Ta2Fe3Ni (R-3m) / PBEsol+DMFT / largest lasting moment of a d shell in the paramagnet 0.746 μB / largest instantaneous moment of a d shell 1.913 μB
RbGaBiH (P3m1, no. 156) / HSE06 / theoretical widest gap near the Fermi level 0.287 eV / theoretical gap between filled and empty levels 0.287 eV